First-principles data

CuPtSb (F-43m), (110) surface, 6.4 Å film / AM05 (remark: doubtful) / vacuum work function 4.61 eV